First-principles data

[DFT (PBEsol)] Zn grain-boundary diffusion in the (10-11)[1-210] symmetric tilt GB of HCP Ru (remark: the same calculation in r2SCAN missed its lab check): segregation energy from its most stable site in bulk Ru (negative if bound) = -0.57 eV